{"formula": "monoclinic Sr(H2PO2)2", "sg": "C2/c", "case": "(110) face, H-terminated, with half a layer of O and P beneath, from the bulk band edges", "xc": "DFT-HSE06", "ionization energy [eV]": 7.72}
{"formula": "reidite-type HfSiO4", "case": "(101) face, O-terminated, with Si, O, O and HfO beneath, from the bulk band edges", "xc": "DFT-r2SCAN", "ionization energy [eV]": 8.46}